Task: estimate the PET-OMAD-S (machine-learned potential) result for the (10-10) surface of Zn6Se5Te in P31m (6.0 Å film).
Answer: surface energy 0.36 J/m²

Q: What does PET-MAD-S 1.6 (machine-learned potential) give for neutral Liᵢ in SnGe₁₁ (tin germanide) in Pmm2, No. 25 (24-atom simulation cell, Ge-rich chemical potentials)?
A: The defect formation energy is -0.22 eV.